Calculated properties

## low-density a-InGaZnO4 (ρ = 5.53 g/cm³), In atom (with a share of the trapped electrons; neighbours O at 2.07, 2.22, 2.32, 2.58 and 2.60 Å; nearest metal Ga at 2.69 Å; 1.82 Å from the defect) at an O vacancy (charge 0; the missing O was bonded to 2 In and 1 Ga; nearest metals Ga at 1.2 Å, In at 1.8 Å, In at 2.6 Å, Ga at 3.3 Å and Zn at 3.6 Å)
r²SCAN results
remark: such values missed their lab check, which had only other elements; a learned potential made the glass
C_Q(¹¹⁵In): -376 MHz
electric field gradient asymmetry parameter: 0.67